When CSi (space group P-6m2) is calculated with WC (remark: doubtful: it includes the strain energy of another functional's geometry), the ΔE (vs. R3m phase) is 1271 meV atom⁻¹.

We ran PBEsol on SZn (space group P6₃/mmc) and found that its ΔE (vs. R3m phase) is 293.1 meV atom⁻¹.